Simulation summary

Crystal; Space group; Case; Functional; Remark; Result
hydroxylated hexagonal La2O3(0001) surface at a coverage of 10.0 OH nm⁻²; -; "surface O atom (bonded to 2 La, and to Ti of the adsorbate; 0.1 Å below the adsorbate-free surface's top heavy atom) beside the adsorbed product of the step O-Ti(NMe2)3* + H2O → O-Ti(NMe2)2(OH)* + HNMe2 (earlier: Ti(NMe2)4 binds at O-H and loses NMe2 as HNMe2), coverage = 0.83/nm2"; r2SCAN ΔSCF on r2SCAN+rVV10 geometries; "its lab check passed, but had no case like this; one of several forms of this termination; the surface is metastable, as it has a lower form; the substrate's O line converged slowly; the product may have lower forms; a little less sure, as it converged slowly"; "O 1s binding energy shift relative to the substrate peak 1.03 eV; final-state contribution to the O 1s core-level shift relative to the substrate peak 0.20 eV"
the aqueous cleavage of the Si-O bond of Si(CH3)2-O in the ring Si(CH3)2O(SiH2O) (a cluster model of a low-k organosilicate) by H3PO4; -; 3 further explicit waters, etchant at 1 mol/L, associative path; PBE0-D3(BJ)/SMD//B3LYP-D4; this method missed its lab check; "Gibbs free energy barrier at 25 °C (largest rise from the reactants or any preceding minimum) 51.5 kJ/mol; per-bond log10 TST rate (rate in s⁻¹) for 1 M etchant at T = 25 °C 3.8"
monoclinic HfO2; -; Zr incorporated on the Hf sublattice paired with Al incorporated on the Hf sublattice, charge -1, atom: Al with 6 O at 1.85 to 2.11 Å, part of the defect; r2SCAN ΔSCF; such values missed their lab check, which had only other elements; "Al 2p BE shift referenced to the aluminum-on-hafnium defect with charge -1 0.01 eV; initial-state Al 2p binding-energy shift with respect to the Al_Hf defect with charge -1 0.02 eV; final-state relaxation contribution to the Al 2p BE shift (reference: Al on the Hf sublattice at charge -1) -0.01 eV"
ferroelectric Pca2_1 Hf0.5Zr0.5O2(001) film sandwiched between O-terminated IrO2(100) electrodes under short-circuit conditions; -; 8 cation planes thick, ordered alloy, rutile IrO2 strained to fit the film, abrupt single-domain model, polarization counted from cubic fluorite, with 1/2 O added for each outermost cation at its top interface, polarized toward the top interface; PBEsol on r2SCAN+rVV10 geometries; "the same calculation in HSE06 missed its lab check; an electrode reconstructed"; "conduction-band offset from the electrode Fermi level (P away from the interface) 3.20 eV; Φn (P pointing toward the interface) 3.88 eV; hole SBH at the interface on the tail side of the polarization vector 0.89 eV; depth of the valence-band maximum below the electrode Fermi level (P toward the interface) 0.20 eV"
isolated Mo adatom on strained Pt(111) (in-plane εxx = εyy = −3%); -; -; GGA-PBEsol; "the same calculation in r2SCAN+rVV10 missed its lab check on metal adatoms; functionals disagree on its spin"; ΔE_ads from the free atom (negative = exothermic) -4.946 eV
amorphous In-Ga-Zn-O (In:Ga:Zn = 2:1:3); -; "O atom (bonded to 1 In and 2 Zn; 3.27 Å from the defect) at an O vacancy holding two H (charge +2; as one H on metal and a hydroxyl; the missing O was bonded to 3 In and 1 Zn; nearest metals In at 2.1 Å, In at 2.1 Å, Zn at 2.5 Å, In at 2.6 Å and Zn at 3.2 Å)"; LAK on r2SCAN geometries; "such values missed their lab check; a learned potential made the glass"; NQCC C_Q for ¹⁷O 3.76 MHz
clean W(110) surface after addition of 3.5 H/nm²; -; recoil ejection of W from the surface, out-of-plane outward kick to W, recoil energy 11.21 eV, surface bonds 10 W-W and 1 W-H, 1.06 Å below the highest atom, 0.85 nm² cell, T 0 K, one MD run; r2SCAN molecular dynamics; -; "rise in potential energy 162.07 fs into the simulation 9.66 eV; rise in potential energy 209.6 fs into the simulation 9.81 eV; rise in potential energy 264.87 fs into the simulation 10.09 eV"
alpha-quartz SiO2; P3_221, trigonal; Zr incorporated on the Si sublattice paired with Ga incorporated on the Si sublattice, spin magnetic moments of 1 and 0 μB in charge states 0 and -1, respectively; HSE06; "the pair isn't bound at some charges; such energies were too low in their lab check"; "Eem for electron capture at q = 0 (vertical, if radiative) 4.53 eV; E_abs for electron photoemission to the conduction band from q = -1 (vertical) 7.31 eV; vertical luminescence energy for valence-band hole capture, initial defect charge -1 0.51 eV; vertical valence-band-to-defect transition energy, initial charge 0 3.30 eV"
Si0.5Ge0.5(100)(2×1) with one F per dimer atom; -; etch step (*Ge)(*Si)(*SiF)GeF + F(g) → (*Ge)(*Si)GeF2 + *SiF• (F• breaking the Ge-Si dimer bond, from the Ge side), at a site where one Ge atom starts bonded to F at 1.74, Si at 2.40, Si at 2.47, Ge at 2.44 Å, 1.22 nm² cell; HSE06-D3(BJ)//r2SCAN+rVV10 with a ωB97M-V cluster correction; "not checked against measurements; one random arrangement of the alloy"; reaction energy referenced to the separated reactants -3.11 eV
H3PO4 attack on a GaF2(H2O)-NHGa(OH)2(H2O) cluster representing GaN with Ga–N bond rupture in aqueous medium; -; 3 additional explicit water molecules, 1 M etchant, pathway in which the metal first binds the incoming group; ωB97M-V/SMD//B3LYP-D4; "this method missed its lab check; the change with temperature is unreliable; the metal has fewer neighbors than in many solids, so may react far more easily than its film; the metal may hold too few waters; ωB97M-V's barriers on metals are below measured ones; forms with a further bridge, which can be much lower, were left out"; "Gibbs free energy barrier at 80 °C (largest rise from the reactants or any preceding minimum) 70.8 kJ/mol; per-bond log10 TST rate (rate in s⁻¹) for 1 M etchant at T = 80 °C 2.4; Gibbs free energy barrier at 160 °C (largest rise from the reactants or any preceding minimum) 71.6 kJ/mol; per-bond log10 TST rate (rate in s⁻¹) for 1 M etchant at T = 160 °C 4.3"
GaN in the flat-layer P6_3/mmc-type hexagonal structure (planarity imposed), with Sr on 4.17% and Si on 4.17% of cation sites; -; zero external stress, random alloy modelled by one Ga44Sr2Si2N48 SQS; HSE06 on r2SCAN+rVV10 geometries; this method missed its lab check; theoretical energy gap (counting any defect levels) 2.6 eV
AlH3(N(CH3)3) adsorbed on Al-terminated γ-TiAl(110) precovered with 3.7 N(CH3)2 per nm²; -; 1.37 nm² cell; rev-vdW-DF2; "the layer rearranges into a higher form than its reference, and a lower one may exist; an adsorbed state may be short-lived"; max. Al-H bond length (adsorbate) 1.94 Å
unpassivated θ-TaN(0001), Ta-terminated; -; ordered monolayer of the thiol C6H6S (R-SH → RS* + ½ H2, R = phenyl), packing density 3.36 molecules/nm², 1 per supercell; r2SCAN+rVV10 on rev-vdW-DF2 geometries; "not checked against measurements; the uncoated surface has a lower, rebuilt form; a ring has leant over, and binds through its carbons"; ΔE_rxn per molecule (vs uncoated surface + gas, negative if favourable) -4.29 eV
the gas-phase ligand exchange Rh(Me-amd)(CO)2 + GeH4 → RhH(CO)2 + GeH3N(C(CH3)(NCH3))(CH3); -; Me-amd: N,N'-dimethylacetamidinate; PW6B95-D3(BJ)//ωB97X-D3(BJ); not checked against measurements; 298 K reaction enthalpy 119.8 kJ/mol
amorphous In-Ga-Zn-O (In:Ga:Zn = 3:2:1); -; O atom (neighbours Ga at 1.82 Å (which has 5 O), Zn at 1.91 Å (4 O), Zn at 1.93 Å (5 O)), quenched structure 4, no defects, broadening of 1 eV, energy axis shifted so the ZnO peak matches experiment; r2SCAN with a full core hole; "such values missed their lab check; a learned potential made the glass"; "O K-edge absorption onset at a cross section of 0.25 Mb 532.52 eV; E_centroid (O K-edge XAS, 528–548 eV) 538.75 eV; position of the 1st of 3 absorption peaks at the O K edge 534.9 eV; photon energy of O K-edge absorption peak 2 of 3 540.4 eV; hν at O K-edge XAS peak 3 of 3 544.4 eV"
rock salt MgO; -; O monovacancy, spin magnetic moments of 1 and 0 μB in charge states +1 and 0, respectively; HSE06; such energies were too low in their lab check; "Eem for electron capture at q = +1 (vertical, if radiative) 1.56 eV; E_abs for electron photoemission to the conduction band from q = 0 (vertical) 3.99 eV; vertical luminescence energy for valence-band hole capture, initial defect charge 0 2.55 eV; vertical valence-band-to-defect transition energy, initial charge +1 4.98 eV"